Calculated properties

| Crystal | Case | Method | Remark | Result |
|---|---|---|---|---|
| bare wurtzite ZnO(10-10) | surface O atom (bonded to 4 Zn; 0.1 Å below the adsorbate-free surface's top heavy atom) beside reacted NF3 (split into FN (on O) and 2 × F (on Zn)), coverage 0.75 per nm² | r2SCAN+rVV10 | other products may be lower | shortest bond length O-Zn 1.93 Å; longest bond length O-Zn 2.09 Å |
| six-coordinated surface site of ScF3(100) | ligand transfer F* + Hacac → acac* + HF, which hands acac to a top Sc atom (originally bonded to 6 F), 1.62 nm² cell | HSE06-D3(BJ)//r2SCAN+rVV10 | r2SCAN+rVV10 missed its lab check on barriers; a higher saddle may lie on the way; a lower path may exist; the barrier may be largely the molecule's release from another site; the saddle covers only part of the step | activation barrier (from the adsorbed state) 0.80 eV; transition-state energy (relative to the separated reactants) -1.01 eV; reverse barrier (from the adsorbed products) 0.16 eV |
| monolayer Al2Se3 in the α-In2Se3 structure | uniform polarization reversal at fixed lattice, starting with the fourfold metal below and sixfold above, s is the path length over all atoms | r2SCAN+rVV10 | not checked against measurements | height of the middle anion above the metals' mean at s = 0.28 Å 0.35 Å; height of the middle anion above the metals' mean at s = 0.57 Å 0.34 Å; height of the middle anion above the metals' mean at s = 0.87 Å 0.30 Å; height of the middle anion above the metals' mean at s = 1.18 Å 0.25 Å; height of the middle anion above the metals' mean at s = 1.49 Å 0.20 Å; height of the middle anion above the metals' mean at s = 1.82 Å 0.13 Å |
| a free-standing (010) film of 6 cation layers cut from polar orthorhombic (Pca21) ZrO2 | polar axis c, 2×1 cell, bare, doped with 1 Ti for Zr per 54 Å² cell, dopants in the second cation layer | r2SCAN on r2SCAN+rVV10 geometries | the same calculation in r2SCAN+rVV10 missed its lab check | segregation energy from the film's middle (negative if favorable) -0.317 eV per Ti |
| amorphous gallium-zinc oxide (5:1 Ga:Zn) | Ga atom (neighbours O at 1.83, 1.88, 1.89 and 1.91 Å; nearest metal Ga at 3.00 Å; 2.52 Å from the defect) at an O vacancy (charge +2; the missing O was bonded to 3 Ga; nearest metals Ga at 2.2 Å, Ga at 2.5 Å, Ga at 2.6 Å, Ga at 3.1 Å and Zn at 3.1 Å) | HSE06 on r2SCAN geometries | such values missed their lab check; a learned potential made the glass | quadrupole coupling C_Q of ⁷¹Ga 60.7 MHz; field-gradient asymmetry η 0.13 |
| Ru at the Σ9 symmetric tilt GB in fcc Ir with boundary plane (114) and tilt axis [1-10] | substituting for Ir, 3.19 solute atoms per nm² | PBEsol+SOC + Landauer transport | the same calculation in r2SCAN missed its lab check on pure metals' clean boundaries; a lower structure may exist; the solute hardly binds there; the solute's site lies off the boundary plane; may not be converged | specific resistance added to the clean boundary's 0.013 fΩ m²; specific resistance 0.598 fΩ m²; mean electron reflection probability 53.8 %; Landauer conductance per area 0.9003 ×10¹⁵ S/m² |
| cleavage of CH3OH* into CH3O* and H* on the (10-15) face of ruthenium predosed with 1.2 chd per square nanometre | 1.69 nm² cell, chd: 1,3-cyclohexadiene | harmonic transition-state theory on rev-vdW-DF2 | this method missed its lab check on clean surfaces' barriers | log10 of the forward rate constant in s⁻¹ (200 °C) 9.0; log10 of the forward rate constant in s⁻¹ (300 °C) 9.7; log10 of the forward rate constant in s⁻¹ (400 °C) 10.2; log10 of the backward rate constant in s⁻¹ (300 °C, per site at unit coverages) 1.1 |
| reaction Rh(C2H4)2(acac)* → Rh(C2H4)2* + acac* on Rh(211) precovered with 7.9 O per nm² | 1.78 nm² cell, acac: acetylacetonate | harmonic transition-state theory on r2SCAN+rVV10//rev-vdW-DF2 | the same calculation in rev-vdW-DF2 missed its lab check on clean surfaces' barriers; the surface itself rearranges; the barrier may be too high, as the path starts above the reactants' lowest state; the saddle has no imaginary mode on a rigid slab; the layer rearranges into a higher form than its reference, and a lower one may exist; DFT didn't follow the whole path; the slab's lower magnetic state isn't used; may be too fast, as any rise to the separated fragments isn't counted | log10 of the forward rate constant in s⁻¹ (200 °C) -1.2; log10 of the forward rate constant in s⁻¹ (300 °C) 1.3; log10 of the forward rate constant in s⁻¹ (400 °C) 3.0 |